{"compound": "Si(NH2)2(OH)-N(SiH3)2 cluster model of silicon nitride at the third transition state of H3PO4-mediated Si–N bond hydrolysis in water", "system": "3 further explicit waters, etchant at 1 mol/L, associative path; at this point: Si-O forms", "method": "B3LYP-D4/C-PCM", "silicon–nitrogen separation along the bond to the leaving group [Å]": 1.745, "magnitude of the unstable-mode frequency [1/cm]": 62, "d(Si–O) of the forming bond [Å]": 2.787, "angle of the bond being formed to the leaving-group bond [degrees]": 176}
{"compound": "fifth intermediate in the aqueous cleavage of the Si-N bond of Si(NH2)3-N(SiH3)2 (a cluster model of silicon nitride) by HF with H3O⁺", "system": "3 further explicit waters, etchant at 1 mol/L, its parts already together, associative path; at this point: adduct", "method": "B3LYP-D4/C-PCM", "silicon–nitrogen separation along the bond to the leaving group [Å]": 2.006}
{"compound": "second transition state in the aqueous cleavage of the Si-N bond of Si(OH)3-NHSiH3 (a cluster model of silicon nitride) by acetic acid", "system": "3 further explicit waters, etchant at 1 mol/L, associative path; at this point: Si-N breaks", "method": "B3LYP-D4/C-PCM", "silicon–nitrogen separation along the bond to the leaving group [Å]": 2.472, "magnitude of the unstable-mode frequency [1/cm]": 143}
{"compound": "sixth transition state in the aqueous cleavage of the Si-N bond of Si(OSiH3)(NH2)2-NHSiH3 (a cluster model of silicon oxynitride) by water (helped by H3PO4)", "system": "3 further explicit waters, etchant at 1 mol/L, associative path; at this point: 2 H transfers", "method": "B3LYP-D4/C-PCM", "silicon–nitrogen separation along the bond to the leaving group [Å]": 1.801, "magnitude of the unstable-mode frequency [1/cm]": 986}
{"compound": "first transition state in the aqueous cleavage of the Si-N bond of Si(NHSiH3)2F-NHSiH3 (a cluster model of silicon nitride) by HF with acetic acid", "system": "3 further explicit waters, etchant at 1 mol/L, its parts already together, associative path; at this point: Si-F forms", "method": "B3LYP-D4/C-PCM", "silicon–nitrogen separation along the bond to the leaving group [Å]": 1.735, "magnitude of the unstable-mode frequency [1/cm]": 77, "d(Si–F) of the forming bond [Å]": 2.444, "angle of the bond being formed to the leaving-group bond [degrees]": 80}
{"compound": "first transition state in the aqueous cleavage of the Si-N bond of Si(NH2)3-N(SiH3)2 (a cluster model of silicon nitride) by two HF", "system": "3 further explicit waters, etchant at 1 mol/L, its parts already together, associative path; at this point: Si-F forms", "method": "B3LYP-D4/C-PCM", "silicon–nitrogen separation along the bond to the leaving group [Å]": 1.720, "magnitude of the unstable-mode frequency [1/cm]": 75, "d(Si–F) of the forming bond [Å]": 2.522, "angle of the bond being formed to the leaving-group bond [degrees]": 85}
{"compound": "the eighth intermediate in the aqueous cleavage of the Si-N bond of Si(NH2)3-NHSi(CH3)3 (a cluster model of SiCN) by H3PO4", "system": "3 further explicit waters, etchant at 1 mol/L, associative path; at this point: adduct", "method": "B3LYP-D4/C-PCM", "silicon–nitrogen separation along the bond to the leaving group [Å]": 1.989}
{"compound": "TS1 for NH3-assisted Si–N hydrolysis of Si(NH2)2(OH)-NHSiH3 (Si3N4 cluster model) in water", "system": "3 further explicit waters, etchant at 1 mol/L, associative path; at this point: Si-O forms and H transfer", "method": "B3LYP-D4/C-PCM", "silicon–nitrogen separation along the bond to the leaving group [Å]": 1.741, "magnitude of the unstable-mode frequency [1/cm]": 394, "d(Si–O) of the forming bond [Å]": 2.043, "angle of the bond being formed to the leaving-group bond [degrees]": 84}
{"compound": "transition state of the gas-phase reaction Si(CH3)3(NHSi(CH3)3) + Si(CH3)(OSiH3)3 → Si(CH3)4 + Si(CH3)3(NHSi(OSiH3)3)", "system": "singlet path; second reactant: a molecular model of a methyl; surface modeled: a low-k organosilicate", "method": "ωB97X-D3(BJ)", "bond-forming Si···N distance [Å]": 1.79, "Mayer bond index for the forming Si-N bond": 0.88}
{"compound": "third transition state in the aqueous cleavage of the Si-N bond of Si(NH2)3-NHSiH3 (a cluster model of silicon nitride) by water (helped by F⁻)", "system": "3 further explicit waters, etchant at 1 mol/L, associative path; at this point: H transfer", "method": "B3LYP-D4/C-PCM", "silicon–nitrogen separation along the bond to the leaving group [Å]": 2.008, "magnitude of the unstable-mode frequency [1/cm]": 625}
{"compound": "Si(NH2)3-NHSiH3 cluster model of silicon nitride at the third transition state of Si–N cleavage by H3PO4(aq)", "system": "3 further explicit waters, etchant at 1 mol/L, associative path; at this point: 2 H transfers", "method": "B3LYP-D4/C-PCM", "silicon–nitrogen separation along the bond to the leaving group [Å]": 1.818, "magnitude of the unstable-mode frequency [1/cm]": 1009}
{"compound": "second intermediate in the aqueous cleavage of the Si-N bond of Si(NHSiH3)(OH)2-NHSiH3 (a cluster model of silicon nitride) by HF with H3O⁺", "system": "3 further explicit waters, etchant at 1 mol/L, its parts already together, associative path; at this point: adduct", "method": "B3LYP-D4/C-PCM", "silicon–nitrogen separation along the bond to the leaving group [Å]": 1.967, "interatomic distance between Si and F in the new bond [Å]": 1.637, "∠(new ligand–central atom–leaving group) [degrees]": 87}